Calculated properties

## monoclinic LaBrCl2 in P21/m
r2SCAN+rVV10 results
remark: without LO-TO splitting
highest-frequency Γ mode without LO–TO splitting: 240 cm⁻¹